{"formula": "SnZrS2Te2", "case": "substitutional antimony impurity at the sulfur site (next to 2 Sn and 1 Zr) in a sheet, 1 in 12", "xc": "DFT (r2SCAN)", "calculated E_LUMO − E_HOMO [eV]": 0.000}
{"formula": "Ga16Al8As4BiSb19", "sg": "P3m1", "xc": "DFT (PBEsol)", "calculated E_LUMO − E_HOMO [eV]": 0.000}
{"formula": "VP2O7", "sg": "P2_1, no. 4", "case": "substitutional chromium impurity at the vanadium site, 1 in 4", "xc": "HSEsol", "calculated E_LUMO − E_HOMO [eV]": 1.882, "total spin moment per cell [μB]": 5, "largest on-site spin moment [μB]": 2.556}
{"formula": "rock-salt SnTe", "sg": "Fm-3m", "case": "Nb substituting for Sn, 1 in 16", "xc": "r²SCAN+rVV10", "calculated E_LUMO − E_HOMO [eV]": 0.000}
{"formula": "BaTeSe2", "sg": "C2/c", "case": "neutral Ba vacancy, 32-atom cell", "xc": "DFT (PBEsol)", "calculated E_LUMO − E_HOMO [eV]": 0.000}
{"formula": "Mo4STe7", "sg": "P1, no. 1", "case": "neutral molybdenum vacancy defect (site 4 of 4), 24-atom cell", "xc": "r²SCAN+rVV10", "calculated E_LUMO − E_HOMO [eV]": 0.000}
{"formula": "CaSrPI", "sg": "R3m, no. 160", "case": "substitutional yttrium impurity at the calcium site, 1 in 7", "xc": "DD-RSH-CAM", "calculated E_LUMO − E_HOMO [eV]": 0.000}
{"formula": "Al2InAs2Sb", "sg": "Pm, no. 6", "case": "substitutional tin impurity at the indium site (next to 3 As and 1 Sb), 1 in 4", "xc": "TPSS", "calculated E_LUMO − E_HOMO [eV]": 0.000}
{"formula": "potassium hexachloromanganate(IV)", "sg": "Fm-3m, no. 225", "case": "substitutional fluorine impurity at the chlorine site, 1 in 24", "xc": "DFT (r2SCAN)", "calculated E_LUMO − E_HOMO [eV]": 1.150}
{"formula": "zinc-blende indium phosphide", "sg": "F-43m, no. 216", "case": "substitutional titanium impurity at the indium site, 1 in 16", "xc": "hybrid DFT (HSE06)", "calculated E_LUMO − E_HOMO [eV]": 0.804, "total spin moment per cell [μB]": 1, "largest on-site spin moment [μB]": 0.840}
{"formula": "niobium arsenide", "sg": "I4_1md, no. 109", "xc": "PBE0", "calculated E_LUMO − E_HOMO [eV]": 0.128}
{"formula": "CdZn3Se2Te2", "sg": "Pmm2", "case": "neutral Cd vacancy, 32-atom cell", "xc": "hybrid DFT (HSE06)", "remark": "doubtful: the k-points may have missed a band edge, or a crossing of bands", "calculated E_LUMO − E_HOMO [eV]": 0.703}
{"formula": "Ge6S3Se2Te", "sg": "Cm, no. 8", "case": "substitutional antimony impurity at the selenium site (site 2 of 2), 1 in 6", "xc": "vdW-DF3-opt1", "calculated E_LUMO − E_HOMO [eV]": 0.000}
{"formula": "alpha-magnesium sesquicarbide", "case": "substitutional nickel impurity at the magnesium site, 12.5% Ni", "xc": "DD-PBE0", "calculated E_LUMO − E_HOMO [eV]": 1.490, "total spin moment per cell [μB]": 2, "largest on-site spin moment [μB]": 1.425}
{"formula": "SnPb3SSe3", "sg": "Amm2, no. 38", "case": "neutral tin vacancy defect, 32-atom cell", "xc": "DFT (PBEsol)", "calculated E_LUMO − E_HOMO [eV]": 0.000}
{"formula": "BaCF", "sg": "C2/m, no. 12", "case": "substitutional arsenic impurity at the carbon site, 1 in 8", "xc": "DD-RSH-CAM", "calculated E_LUMO − E_HOMO [eV]": 2.296, "total spin moment per cell [μB]": 1, "largest on-site spin moment [μB]": 0.327}
{"formula": "RbLiCrO4", "sg": "P63", "case": "F substituting for O (5-fold site), 1 in 24", "xc": "DFT (r2SCAN)", "remark": "doubtful: the cell's symmetry or starting geometry may have kept it from a lower structure", "calculated E_LUMO − E_HOMO [eV]": 0.000}
{"formula": "lead diselenide", "sg": "I4/mcm, no. 140", "case": "substitutional lutetium impurity at the lead site, 1 in 8", "xc": "PBEsol+SOC", "calculated E_LUMO − E_HOMO [eV]": 0.000}
{"formula": "CaSrBa2O4", "sg": "P2/m, no. 10", "case": "neutral barium vacancy defect (site 1 of 2), 32-atom cell", "xc": "DSH", "calculated E_LUMO − E_HOMO [eV]": 2.638, "total spin moment per cell [μB]": 2, "largest on-site spin moment [μB]": 0.548}
{"formula": "breathing pyrochlore Cr4GaCuS8", "case": "neutral antisite copper on the chromium sublattice, 28-atom cell", "xc": "DFT (r2SCAN)", "remark": "not the ground state", "calculated E_LUMO − E_HOMO [eV]": 0.000}
{"formula": "ZnMnSiO5", "sg": "P-1", "case": "neutral O vacancy (site 5 of 5), 32-atom cell", "xc": "DD-r²SCANH", "remark": "not the ground state", "calculated E_LUMO − E_HOMO [eV]": 2.271, "total spin moment per cell [μB]": 14, "largest on-site spin moment [μB]": 3.445}
{"formula": "LiSnAs", "sg": "R-3m", "case": "neutral Sn-on-Li antisite, 24-atom cell", "xc": "DFT (r2SCAN)", "calculated E_LUMO − E_HOMO [eV]": 0.000}
{"formula": "Ga4PAs2Sb", "sg": "P-42m, no. 111", "xc": "DFT (PBEsol)", "calculated E_LUMO − E_HOMO [eV]": 0.110}
{"formula": "Ge6SSe4Te", "sg": "P1, no. 1", "case": "neutral tellurium interstitial, 24-atom cell", "xc": "hybrid DFT (HSE06)", "calculated E_LUMO − E_HOMO [eV]": 0.000}